Calculated properties

PBEsol run on LaMnZn2 (P4/mmm), on the lattice of LaMnAu2 finished: mean distance to the nearest neighbour = 2.813 Å, mean distance from the Zn site to its 13 nearest neighbours = 3.069 Å